First-principles data

PBEsol gives the band of the Si-H stretch of SiH3 bonded to O (the lower in wavenumber of 2 such; one mode per cell) at the reacting site before the step O-SiH3* + H2O → O-SiH2(OH)* + H2 (earlier: SiH3(NiPr2) binds at O-H and loses NiPr2 as HNiPr2) on hydroxylated (101) face of α-cristobalite SiO2 with 4.9 OH nm⁻² present as single silanols (1.6 nm² per periodic cell) a mean bond distance of the stretching bonds of 1.507 angstrom.
PBEsol predicts that the band of the symmetric Si-Cl stretch of Cl bonded to Si (mixed with the motion of the slab's own bonds; Si-Si stretch of Si bonded to two Cl and two Si; one mode per cell) at the reacting site after the step SiCl2(g) → SiCl2* (at the two atoms of one dimer (bare Si and bare Si)) on clean Si(001)-2×1 (2.4 nm² cell) (remark: the product may have lower forms) has a mean bond distance of the stretching bonds of 2.056 angstrom.